Simulation summary

Crystal	Theory	Remark	Thermodynamic energy threshold E_thr at 0 K [eV]
gas-phase dissociative ionization e⁻ + SbH(NEtMe)2 → SbH(NEtMe) + NEtMe⁺ (rearranged) + 2 e⁻	CCSD(T)//ωB97X-D3(BJ)	not checked against measurements	7.45